DFT results

Crystal & Case & Theory & Remark & Overall reaction energy per atom removed [eV] \\
\hline
fluorinated α-Al2O3(0001), with 10.2 F per nm² & reaction Al* + 3 F* + 3 Si(CH3)3(OCH3)(g) → Al vacancy + Al(OCH3)3(g) + 3 SiF(CH3)3(g) at a top Al atom (originally bonded to 3 F and 3 O), in a rebuilt form of the surface, 1.37 nm² cell & rev-vdW-DF2//r2SCAN+rVV10 & r2SCAN+rVV10 missed its lab check on which materials etch; the starting site has a lower form; the surface has many rebuilt forms, and lower ones may exist & 4.00 \\
α-AlF3(01-12) with one added AlF3 unit & reaction Al* + 3 F* + SiCl4(g) → AlF2Cl(g) + SiFCl3(g) at the added Al atom (originally bonded to 5 F), 1.92 nm² cell & rev-vdW-DF2//r2SCAN+rVV10 & r2SCAN+rVV10 missed its lab check on which materials etch & 2.61 \\